First-principles data

post-perovskite CaPtO3 / r2SCAN with spin–orbit coupling / intrinsic σ/τ at 900 K: 0.00075 ×10¹⁸ per Ω m s
Pd2As in Cmc21, orthorhombic / DFT (r2SCAN) / intraband plasma frequency Ω_p: 2.9 eV / rms Fermi velocity √⟨v_F²⟩: 0.43 ×10⁶ m/s / electron–phonon coupling-weighted log-average phonon energy ħω_log: 6.8 meV / Allen–Dynes root-mean-square phonon frequency ω_2: 11 meV / λ⟨ω²⟩: 67 meV² / λ-weighted median phonon energy: 6.1 meV